| Compound | Symmetry | System | Functional | Work function [eV] |
|---|---|---|---|---|
| CoAgCu4(110) surface | P4mm | t_film = 5.5 Å | HISS | 4.32 |